Calculated properties

[DFT (LDA)] As4CuLiNa10 (space group #10) (remark: doubtful: it includes the strain energy of another functional's geometry): Na5CuAs2–Na5LiAs2 mixing energy (R-3m endmembers as reference) = 2.630 meV atom⁻¹